First-principles data

La2Ir4Ge3Si [C222], Zn substituting for Ge (4-fold site), 1 in 9 by SG4 => density of electronic states g(E) within roughly 0.4 eV on either side of the Fermi level 0.546 states/eV per atom